Crystal & Symmetry & Theory & Result \\
\hline
ScBa2O4 & No. 139 & DFT (r2SCAN) & electrons per atom (filled shells, Ba 5p) 5.9; band centre from the Fermi level (filled shells, Ba 5p) -10.53 eV; electrons per atom (filled shells, Sc 3d) 1.3; band centre from the Fermi level (filled shells, Sc 3d) -1.99 eV; electrons per atom (filled shells, O 2p) 5.1; band centre from the Fermi level (filled shells, O 2p) -1.35 eV \\
UGd3O4Cl4 & No. 25 & r2SCAN+U & electrons per atom (filled shells, U 5f) 3.2; band centre from the valence band top (filled shells, U 5f) -0.28 eV; electrons per atom (filled shells, O 2p) 4.8; band centre from the valence band top (filled shells, O 2p) -5.06 eV; electrons per atom (filled shells, Cl 3p) 5.4; band centre from the valence band top (filled shells, Cl 3p) -5.60 eV \\
InRu5Ta4 & No. 123 & DFT (r2SCAN) & electrons per atom (filled shells, Ta 5d) 3.7; band centre from the Fermi level (filled shells, Ta 5d) -3.78 eV; electrons per atom (filled shells, Ru 4d) 7.3; band centre from the Fermi level (filled shells, Ru 4d) -3.51 eV; electrons per atom (filled shells, In 5s) 1.0; band centre from the Fermi level (filled shells, In 5s) -7.34 eV \\
AuSbCl6 & P-1 & r2SCAN+rVV10 & electrons per atom (filled shells, Au 5d) 9.6; band centre from the valence band top (filled shells, Au 5d) -1.96 eV; electrons per atom (filled shells, Sb 5s) 1.3; band centre from the valence band top (filled shells, Sb 5s) -10.77 eV; electrons per atom (filled shells, Sb 5p) 2.2; electrons per atom (filled shells, Cl 3p) 5.3 \\
C26H34N4O10 & No. 2 & r2SCAN+rVV10 & electrons per atom (filled shells, N 2p) 3.7; band centre from the valence band top (filled shells, N 2p) -6.45 eV \\
SnNi2LaSb & No. 129 & DFT (r2SCAN) & electrons per atom (filled shells, Sn 5s) 1.4; band centre from the Fermi level (filled shells, Sn 5s) -7.85 eV; electrons per atom (filled shells, Sn 5p) 2.8; band centre from the Fermi level (filled shells, Sn 5p) -3.27 eV; electrons per atom (filled shells, Sb 5s) 1.5; band centre from the Fermi level (filled shells, Sb 5s) -10.08 eV \\
NiMg5Y & No. 63 & DFT (r2SCAN) & electrons per atom (filled shells, Y 4d) 2.7; band centre from the Fermi level (filled shells, Y 4d) -1.74 eV; electrons per atom (filled shells, Ni 3d) 9.1; band centre from the Fermi level (filled shells, Ni 3d) -1.67 eV \\
Pd8BaAs4 & No. 87 & DFT (r2SCAN) & electrons per atom (filled shells, Ba 5p) 6.0; band centre from the Fermi level (filled shells, Ba 5p) -14.34 eV; electrons per atom (filled shells, Pd 4d) 9.2; band centre from the Fermi level (filled shells, Pd 4d) -3.32 eV; electrons per atom (filled shells, As 4s) 1.6; band centre from the Fermi level (filled shells, As 4s) -11.94 eV \\